Crystal & Symmetry & Theory & Result \\
\hline
tetragonal intermetallic Hf₄FeRh₃ & P4/mmm & r2SCAN & average Bader volume per Hf atom 13.6 Å3; average Bader volume per Fe atom 17.5 Å3; average Bader volume per Rh atom 21.1 Å3 \\
tetragonal Ba₂LaCu₂NbO₈ & I4/mcm & r²SCAN+U & average Bader volume per Ba atom 21.7 Å3; average Bader volume per La atom 17.1 Å3; average Bader volume per Cu atom 10.2 Å3; average Bader volume per Nb atom 8.8 Å3; average Bader volume per O atom 12.6 Å3 \\
tetragonal palladium gold germanide (Pd₁₂Au₃Ge) & P4/mmm & r2SCAN & average Bader volume per Pd atom 15.0 Å3; average Bader volume per Au atom 17.3 Å3; average Bader volume per Ge atom 13.1 Å3 \\
monoclinic SnP₂O₇ & P2₁/c & r2SCAN & average Bader volume per Sn atom 9.4 Å3; average Bader volume per P atom 2.8 Å3; average Bader volume per O atom 16.3 Å3 \\
monoclinic LiVO₂F₂ & P2₁/m & r2SCAN & average Bader volume per Li atom 3.3 Å3; average Bader volume per V atom 6.4 Å3; average Bader volume per O atom 13.9 Å3; average Bader volume per F atom 14.0 Å3 \\
BaH4I2O10·2H2O & C2/c & r2SCAN & average Bader volume per Ba atom 24.2 Å3; average Bader volume per H atom 1.7 Å3; average Bader volume per I atom 8.8 Å3; average Bader volume per O atom 15.2 Å3 \\
rhombohedral intermetallic CaPdAgZn & R3m & r2SCAN & average Bader volume per Ca atom 14.7 Å3; average Bader volume per Pd atom 25.4 Å3; average Bader volume per Ag atom 24.9 Å3; average Bader volume per Zn atom 17.6 Å3 \\
tetragonal In₂SbTe & P4/mmm & r²SCAN+rVV10 & average Bader volume per In atom 22.6 Å3; average Bader volume per Sb atom 33.9 Å3; average Bader volume per Te atom 35.0 Å3 \\